{"compound": "monoclinic SrVSi2O6", "space_group": "#15", "method": "r2SCAN+U", "single-crystal elastic constant C44 [GPa]": 60.1, "single-crystal elastic constant C55 [GPa]": 64.1, "single-crystal elastic constant C66 [GPa]": 91.3, "single-crystal elastic constant C15 [GPa]": 7.8, "single-crystal elastic constant C25 [GPa]": -4.5, "single-crystal elastic constant C35 [GPa]": 27.7}
{"compound": "ZnAlSn2As4", "space_group": "I-42m", "method": "r2SCAN+rVV10", "single-crystal elastic constant C11 [GPa]": 76.0, "single-crystal elastic constant C12 [GPa]": 45.5, "single-crystal elastic constant C13 [GPa]": 51.0, "single-crystal elastic constant C33 [GPa]": 74.1, "single-crystal elastic constant C44 [GPa]": 9.5, "single-crystal elastic constant C66 [GPa]": 11.7}
{"compound": "orthorhombic Y3Ga3Si2", "space_group": "#63", "method": "r2SCAN", "single-crystal elastic constant C11 [GPa]": 150, "single-crystal elastic constant C12 [GPa]": 66.6, "single-crystal elastic constant C13 [GPa]": 71.2, "single-crystal elastic constant C22 [GPa]": 152, "single-crystal elastic constant C23 [GPa]": 18.8, "single-crystal elastic constant C33 [GPa]": 140}
{"compound": "monoclinic SrCa(CO3)2", "space_group": "#15", "method": "r2SCAN", "single-crystal elastic constant C11 [GPa]": 88.1, "single-crystal elastic constant C12 [GPa]": 65.6, "single-crystal elastic constant C13 [GPa]": 63.0, "single-crystal elastic constant C22 [GPa]": 122, "single-crystal elastic constant C23 [GPa]": 29.4, "single-crystal elastic constant C33 [GPa]": 136}
{"compound": "tetragonal HfPd5P", "space_group": "#123", "method": "r2SCAN", "single-crystal elastic constant C11 [GPa]": 236, "single-crystal elastic constant C12 [GPa]": 173, "single-crystal elastic constant C13 [GPa]": 145, "single-crystal elastic constant C33 [GPa]": 267, "single-crystal elastic constant C44 [GPa]": 56.6, "single-crystal elastic constant C66 [GPa]": 92.7}
{"compound": "Ba3GaAlSi2", "space_group": "Imm2", "method": "r2SCAN", "single-crystal elastic constant C44 [GPa]": 22.7, "single-crystal elastic constant C55 [GPa]": 13.6, "single-crystal elastic constant C66 [GPa]": 34.3}
{"compound": "monoclinic KSmP4O12", "space_group": "#15", "method": "r2SCAN", "single-crystal elastic constant C11 [GPa]": 87.4, "single-crystal elastic constant C12 [GPa]": 1.0, "single-crystal elastic constant C13 [GPa]": 13.7, "single-crystal elastic constant C22 [GPa]": 59.1, "single-crystal elastic constant C23 [GPa]": 23.9, "single-crystal elastic constant C33 [GPa]": 96.5}
{"compound": "monoclinic Ba4RhIn", "space_group": "#15", "method": "r2SCAN", "remark": "elastically unstable", "single-crystal elastic constant C46 [GPa]": 2.5}
{"compound": "cubic Li15Au4", "space_group": "#220", "method": "r2SCAN", "single-crystal elastic constant C11 [GPa]": 43.6, "single-crystal elastic constant C12 [GPa]": 22.6, "single-crystal elastic constant C44 [GPa]": 15.7}
{"compound": "tetragonal SrPt3Ga4", "space_group": "#123", "method": "r2SCAN", "single-crystal elastic constant C11 [GPa]": 147, "single-crystal elastic constant C12 [GPa]": 73.8, "single-crystal elastic constant C13 [GPa]": 102, "single-crystal elastic constant C33 [GPa]": 144, "single-crystal elastic constant C44 [GPa]": 29.4, "single-crystal elastic constant C66 [GPa]": 14.5}
{"compound": "monoclinic SrAs2P", "space_group": "#12", "method": "r2SCAN", "single-crystal elastic constant C46 [GPa]": 5.9}
{"compound": "tetragonal Mg2Cu2In", "space_group": "#127", "method": "r2SCAN", "single-crystal elastic constant C11 [GPa]": 139, "single-crystal elastic constant C12 [GPa]": 37.4, "single-crystal elastic constant C13 [GPa]": 56.9, "single-crystal elastic constant C33 [GPa]": 77.3, "single-crystal elastic constant C44 [GPa]": 48.1, "single-crystal elastic constant C66 [GPa]": 42.4}
{"compound": "α-Ba2ZrF8", "method": "r2SCAN", "single-crystal elastic constant C44 [GPa]": 32.9, "single-crystal elastic constant C55 [GPa]": 23.9, "single-crystal elastic constant C66 [GPa]": 25.6}
{"compound": "rhombohedral Y3PdO6", "space_group": "#148", "method": "r2SCAN", "single-crystal elastic constant C15 [GPa]": 1.3}
{"compound": "monoclinic LaPdScTe3", "space_group": "#11", "method": "r2SCAN+rVV10", "single-crystal elastic constant C11 [GPa]": 78.3, "single-crystal elastic constant C12 [GPa]": 35.8, "single-crystal elastic constant C13 [GPa]": 45.7, "single-crystal elastic constant C22 [GPa]": 112, "single-crystal elastic constant C23 [GPa]": 45.4, "single-crystal elastic constant C33 [GPa]": 72.1}
{"compound": "triclinic YSc3(BO3)4", "space_group": "#2", "method": "r2SCAN", "single-crystal elastic constant C45 [GPa]": -2.9, "single-crystal elastic constant C46 [GPa]": -5.2, "single-crystal elastic constant C56 [GPa]": -7.1}